At the r2SCAN on r2SCAN+rVV10 geometries level, a free-standing (001) film of 12 cation layers cut from polar orthorhombic (Pca21) ZrO2 (polar axis c, with 1 × (OH⁻ added on the positive face and H⁺ added on the negative face) per 27 Å² cell) (remark: not checked against measurements; rough, as the bare film leaves this phase) shows an E(products) − E(reactants) per pair of charges put on the faces when the bare slab takes up H2O of -1.047 eV.

According to HSE06 on r2SCAN+rVV10 geometries, a free-standing (100) film of 6 cation layers cut from polar orthorhombic (Pca21) HfO2 (polar axis c, with 1 × (O replaced by NH) on each face per 25 Å² cell) (remark: not checked against measurements; the bare film is only metastable) has a reaction energy relative to the bare film per O replaced by NH, with NH3 consumed and H2O released (negative if favorable) of 0.981 eV.

According to LDA on r2SCAN+rVV10 geometries, a t-Hf0.5Zr0.5O2 (110) slab in vacuum (P42/nmc, 6 cation layers) (hkl relative to a 3.6 Å × 3.6 Å × 5.2 Å cell, alternating Hf and Zr cation planes, each surface covered with 1 NH3 per 26 Å² cell) (remark: not checked against measurements; the bare film is only metastable; it may have no barrier to the lower form; only metastable) has a mean NH3 uptake energy per molecule, relative to the adsorbate-free film (negative if downhill) of -1.802 eV.